Computed values

BiSbTe$_{3}$, isolated sheet by HSE06 hybrid DFT (remark: doubtful) -> electron affinity 4.3 eV